Simulation summary

Compound	Theory	Remark	Thermochemical threshold at 0 K [eV]
gas-phase dissociative electron attachment e⁻ + Ge(NHMe)(NEtMe) → Ge(NEtMe) + NHMe⁻	PBE0-D3(BJ)//ωB97X-D3(BJ)	not checked against measurements	2.90
gas-phase ion-pair formation e⁻ + SiMe3(CH2tBu) → SiMe3⁻ + CH2tBu⁺ (rearranged) + e⁻	ωB97M-V//ωB97X-D3(BJ)	not checked against measurements	9.30